Calculated properties

NbRhAs2 (100) [Pnma, #62], film thickness 8.5 Å by r2SCAN+SOC => vacuum work function 4.68 eV
TiWPt2Si4 [P4/mmm] by PBEsol+DMFT => maximum PM-phase persistent d-shell moment 0.139 Bohr magnetons, largest instantaneous d-electron local moment 1.635 Bohr magnetons
NaTbS2 [R-3m], (11-20) surface, 4.0 Å film by PBEsol => avg. NN distance rNN 2.597 Å, film thickness t from the outermost nuclear positions 2.101 Å, minimum distance between any two atoms 2.549 Å
cobalt distannide [I4/mcm, #140], Ni substituting for Co, on 1 of 8 sublattice sites by PBEsol => DOS near EF (about ±0.4 eV) 0.516 states/eV per atom